Simulation summary

NaZnP (#129), sodium-on-zinc antisite; HSE06 hybrid DFT; charge-state transition level (0/-) referenced to the VBM 0.04 eV; charge-state transition level (0/-) under the CBM 1.73 eV
HgCdTe2 (#160); r²SCAN+rVV10; volume 34.7 Å³ per atom
Si2N2O, V_N-mediated C_N diffusion, orthorhombic, q=0; RPA+ on HSE06's orbitals (remark: this method missed its lab check); activation energy for migration along [0 0 1] 5.67 eV
SnPO3F (#14), interstitial tin; HSE06 hybrid DFT; charge-state transition level (-/2-) referenced to the VBM 3.56 eV; charge-state transition level (-/2-) under the CBM 0.89 eV
SrSi7P10 (P1), Sr vacancy, in the growth that favours it most; r²SCAN with HSE06 band edges (remark: further charges may be stable); defect formation energy at mid-gap 2.02 eV
Sr2V0.625Sn0.375O4 (I4/mmm), random alloy; r²SCAN+U; heat of mixing 7.3 meV atom⁻¹; Ω (regular solution model) 0.219 eV per shared site; total spin moment per atom 0.00 μB/atom; D_calc 5.38 g/cm^3; V/V_Vegard − 1 0.1 %
wurtzite AlN (P63mc), interstitial Pd; r²SCAN with HSE06 band edges; no. of unpaired e⁻ (charge +4) 0.00; no. of unpaired e⁻ (charge +3) 1; no. of unpaired e⁻ (charge +2) 2; no. of unpaired e⁻ (charge +1) 1; no. of unpaired e⁻ (charge 0) 0.00; no. of unpaired e⁻ (charge -1) 1
IrPTe (#61), phosphorus monovacancy, at the defect's most favorable μ limit; r²SCAN with HSE06 band edges (remark: further charges may be stable); formation energy at the VBM for charge state +1 0.93 eV; formation energy at the VBM for charge state 0 1.89 eV; formation energy at the VBM for charge state -3 6.70 eV
tetragonal U3Si(001), outermost layer 2 U, subsurface USi; r2SCAN meta-GGA; work function 3.45 eV
Ca2SnO4(110) (#55), outermost layer Ca, subsurface O, from the bulk band edges; HSE06 hybrid DFT; EA 0.87 eV
alpha-MgAgSb, antimony monovacancy; DD-RSH-CAM (remark: further charges may be stable); charge-state transition level (+/0) referenced to the VBM 0.15 eV; charge-state transition level (+/0) under the CBM 0.00 eV
Cs2IrCl6(110) (#225), outermost layer 2 Cl, subsurface Cs2IrCl2; r²SCAN+rVV10; magnetic moment within the atomic spheres of the uppermost Ir atoms 0.58 μB
FePdTeO6 (#102); r2SCAN meta-GGA; minimum Te–O interatomic distance 1.94 angstrom; minimum Fe–O interatomic distance 1.98 angstrom; minimum Pd–O interatomic distance 2.06 angstrom
Fe2Ni(010) (#63), outermost layer FeNi, subsurface 2 Fe; r2SCAN meta-GGA; scalar surface stress ½ Tr f (positive if tensile) 2.9 N/m
chalcopyrite InGaAs2(110), outermost layer As, subsurface InGa; r²SCAN+rVV10; out-of-plane displacement of outer arsenic atoms (positive away from the slab centre) 0.24 angstrom
Ba2Al2O5 (#74), oxygen monovacancy, 4c (0.25, 0.25, 0.25); r²SCAN with HSE06 band edges (remark: further charges may be stable; The perfect crystal gains by a distortion that a defect or a carrier set off in another calculation, so it is probably unstable at 0 K, and these numbers are for the undistorted form; From another starting structure this defect rearranged the whole cell, so a lower form exists, its energies are upper limits, and its levels may be wrong); zero-phonon line for electron capture in charge state +2 2.27 eV; E_rel (e⁻ capture at q = +2) 1.51 eV; mean phonon energy of the q → q − 1 electron-capture transition with q = +2 43 meV; lower bound on the HR factor for electron capture at charge +2 35.5; classical ΔEb for nonradiative electron capture at charge +2 0.10 eV; emission peak energy for radiative electron capture in charge state +2 0.76 eV